{"formula": "bcc vanadium", "case": "(1 1 0)-oriented surface, 16.7 Å slab", "xc": "DFT (PBE)", "mean density of states in a window of roughly ±0.2 eV centred on EF [states/eV per atom]": 1.654}
{"formula": "M'-YTaO4", "sg": "P2/c", "case": "neutral Y-on-Ta antisite, 24-atom cell, from the pure elements", "xc": "DFT (PBEsol)", "ΔEf [eV]": 4.0}